Computed values

1. As₄GaIn₃ (#215), neutral Ga vacancy defect, pure-element reservoirs, 32-atom supercell: PBE formation enthalpy 3.35 eV
2. AsO₈PSc₂ (#119): LDA average volume per atom 10.7 Å³ per atom